clean Mo(110) vs. AlN(0001) with 75% of the top-layer Al atoms capped by NH2 and the other 25% by NH3, initial uptake of MoO2Cl2 after the inhibitor butanal (100 Pa; a full layer wherever it stays), precursor at 10 Pa by transition-state theory on optB88-vdW//r²SCAN+rVV10 (no better than guessing on published processes) (remark: r2SCAN+rVV10 missed its lab check on sticking probabilities; first steps on ideal surfaces, not a film's selectivity; the limits are for a further step that takes 1 s or no time; this approach missed its lab check on selectivity; uptake on AlN is rough; uptake on Mo(110) is rough) -> lower limit of the common logarithm of the Mo(110)-to-AlN uptake-rate ratio at 250 °C -8.5, lower limit of the common logarithm of the Mo(110)-to-AlN uptake-rate ratio at 400 °C -6.6, lower limit of the common logarithm of the Mo(110)-to-AlN uptake-rate ratio at 550 °C -7.2, maximum log10 ratio of uptake rates, Mo(110) over AlN, at 250 °C (upper bound) -5.6, maximum log10 ratio of uptake rates, Mo(110) over AlN, at 400 °C (upper bound) -4.3, maximum log10 ratio of uptake rates, Mo(110) over AlN, at 550 °C (upper bound) -3.2